{"compound": "tetragonal Al1 Au1 Mn2", "space_group": "#123", "method": "PBE", "calculated band gap E_g [eV]": 0.00}
{"compound": "trigonal Co1 Fe2 Ni1", "space_group": "#156", "method": "PBE", "calculated band gap E_g [eV]": 0.00}
{"compound": "HfZr3O8", "space_group": "R-3m", "method": "PBE", "calculated band gap E_g [eV]": 3.45}
{"compound": "monoclinic Cu3 Ni3 Sn2", "space_group": "#6", "system": "+0.75% uniaxial strain along [001]", "method": "PBEsol", "calculated band gap E_g [eV]": 0.00}
{"compound": "LiNb2O5", "space_group": "Cmmm", "system": "+2.25% uniaxial strain along [010]", "method": "PBEsol", "calculated band gap E_g [eV]": 0.00}
{"compound": "GaN", "space_group": "P63/mmc", "lab value": "GaN (2H, P63mc): band gap = 3.39 eV (300 K)", "method": "HSE06@PBE", "calculated band gap E_g [eV]": 2.49}
{"compound": "orthorhombic ordered Zr0.5Hf0.5SiO4", "space_group": "#44", "method": "PBEsol", "calculated band gap E_g [eV]": 3.01}
{"compound": "Al6P5N", "space_group": "P31m", "method": "LAK", "calculated band gap E_g [eV]": 2.28}